First-principles data

| Compound | Space group | System | Method | Remark | Result |
|---|---|---|---|---|---|
| Si-site-doped SiGe (F-43m) with 3.7×10²⁰ P atoms per cm³ (1.56% of that sublattice) | - | neutral dopants arranged periodically in an ordered alloy, fixed undoped r2SCAN cell, without spin-orbit interaction | DFT (r2SCAN) | not checked against measurements | band velocity renormalization v/v<sub>undoped</sub> at the Fermi surface (corrected for Brillouin-zone folding) 0.96; Fermi-surface spectral weight of the unfolded band 84 %; P-projected weight of the band at E<sub>F</sub> 5.8 %; host band weight on the substitution site before doping (at the Fermi surface) 0.7 % |
| AlN, layered hexagonal, buckling suppressed by constraint, B dopant on 4.17% of cation sites | - | -2% biaxial strain relative to the wurtzite phase's (0001) plane, one Al<sub>46</sub>B<sub>2</sub>N<sub>48</sub> SQS cell | r2SCAN+rVV10 | - | mean Bader net atomic charge on aluminum 2.52 e; mean Bader net atomic charge on boron 2.32 e; mean Bader net atomic charge on nitrogen -2.52 e |
| rutile tin(IV) oxide | P4<sub>2</sub>/mnm, #136 | sulfur atom occupying an oxygen lattice site, charge 0, atom: Sn with 5 O at 1.94 to 2.12 Å and 1 S at 2.31 Å, 2.3 Å from the defect | r2SCAN ΔSCF | such values missed their lab check, which had only other elements | change in tin 3d binding energy from its perfect-crystal value -0.06 eV; initial-state contribution to the Sn 3d core-level shift relative to the perfect crystal 0.11 eV; core-hole screening component of the tin 3d XPS chemical shift vs. the defect-free crystal -0.17 eV |
| polar o-ZrO<sub>2</sub> with 3.12% of the cations replaced by Ba and 1.56% of the O sites left vacant as compensation | - | coherently strained (001) film, +1% biaxial, disorder represented by one Zr<sub>31</sub>BaO<sub>63</sub> quasirandom cell, single ferroelectric domain, 1-axis long, 3-axis parallel to the fluorite-referenced polarization | DFT (PBEsol) | not checked against measurements | elastic stiffness C<sub>44</sub> 77 GPa; elastic stiffness C<sub>55</sub> 70 GPa; elastic stiffness C<sub>66</sub> 98 GPa |
| ClF3 adsorbed on Si(100)-(2×1), with one F on each dimer atom | - | coverage 0.85 per nm², intact | ωB97M-V//r2SCAN+rVV10 | not checked against measurements; at best metastable, as a reacted form is lower in r2SCAN+rVV10 | E<sub>ad</sub> (negative values indicate attraction to the surface) -0.56 eV |
| amorphous InGaZnO<sub>4</sub> generated with a cooling rate of 3 K/ps | - | In atom (bonded to 6 O; 3.67 Å from the defect) at an O vacancy (charge +2; the missing O was bonded to 1 In and 2 Ga; nearest metals Ga at 2.2 Å, In at 2.5 Å, Ga at 2.7 Å, Ga at 3.2 Å and In at 3.7 Å) | DFT (r2SCAN) | such values missed their lab check, which had only other elements; a learned potential made the glass; includes a lasting rearrangement of the glass | ¹¹⁵In quadrupolar coupling constant C_Q -189 MHz; asymmetry η<sub>Q</sub> of the quadrupole coupling tensor 0.76 |
| TiAlN<sub>2</sub> | I4<sub>1</sub>/amd, #141 | interstitial oxygen atom, most stable site, O takes a site of N and pushes that atom out, O next to 2 Al and 3 Ti and 1 N, host N displaced off the lattice sites, O taken from O2 gas | PBEsol on rescaled r2SCAN geometries | not checked against measurements | heat of solution without zero-point correction 0.54 eV; heat of solution with the ZPE correction calculated in r2SCAN 0.58 eV |
| the reaction Al(CH3)3* → Al(CH3)2* + CH3* on Mo(321) | - | - | harmonic transition-state theory on rev-vdW-DF2 | this method missed its lab check on barriers; no saddle was found on the path | 200 °C forward rate constant, log10(k/s⁻¹) 12.8; 300 °C forward rate constant, log10(k/s⁻¹) 12.8; 400 °C forward rate constant, log10(k/s⁻¹) 12.9; 300 °C reverse rate constant per site at unit coverages, log10(k/s⁻¹) 5.5; log10 of the reaction probability per gas-surface collision at 300 °C 0.0 |